First-principles data

Si on Hf's site in monoclinic HfO2 [P21/c] was studied in HSE06 (remark: the carriers may be the host's own; a charge may not be stable), where its q_max (stable charge states) equals 4 e.
Within HSE06, Zr-site Ga (GaZr) in tetragonal zirconia (remark: not checked against measurements) is found to have a q_max (stable charge states) of 1 e and a lowest stable charge state of -3 e.
B-site Y (YB) in zinc-blende boron phosphide [F-43m] was studied in r2SCAN with HSE06 band edges, where its q_max (stable charge states) equals 2 e and its lowest stable charge state equals 0.00 e.
Al-site Fe (FeAl) in Al7GaN8 [Cm] (ordered alloy, Wyckoff position 2a, coordinated by 4 N at an average distance of 1.90 Å) was studied in HSE06 (remark: this method missed its lab check), where its q_max (stable charge states) equals 1 e and its lowest stable charge state equals -1 e.
Mg-site Y (YMg) in magnesium oxide was studied in DD-RSH-CAM (remark: a lower state may be missing; a further charge may be stable; this method missed its lab check), where its q_max (stable charge states) equals 1 e and its lowest stable charge state equals 0.00 e.
Within HSE06, a H interstitial defect (H_i) in magnesium aluminate spinel (remark: a lower state may be missing) is found to have a q_max (stable charge states) of 1 e and a lowest stable charge state of -1 e.
An As interstitial defect (As_i) in rutile magnesium fluoride was studied in r2SCAN with HSE06 band edges (remark: a lower state may be missing; the carriers may be the host's own; a charge may not be stable), where its q_max (stable charge states) equals 5 e.
Ta on Hf's site in HfZrO4 [P-1] (an ordered alloy) was studied in HSE06 (remark: this method missed its lab check), where its q_max (stable charge states) equals 1 e and its lowest stable charge state equals -1 e.